Formula & Theory & Remark & ΔE$_{elec}$ of reaction [eV] & Δ$_{r}$G at 200 °C, p$_{i}$ = 1 bar for every gas [eV] & Δ$_{r}$G at 300 °C, p$_{i}$ = 1 bar for every gas [eV] & Δ$_{r}$G at 400 °C, p$_{i}$ = 1 bar for every gas [eV] \\
\hline
the reaction Ni(CH2CHCH2)Cp(g) + 3/2 (CH3)3CNH2(g) → Ni(s) + 25/6 CH3CHCH2(g) + 3/2 HCN(g) & r2SCAN+rVV10//rev-vdW-DF2 & this method missed its lab check, putting depositions too far uphill & 3.28 & 0.19 & -0.39 & -0.96 \\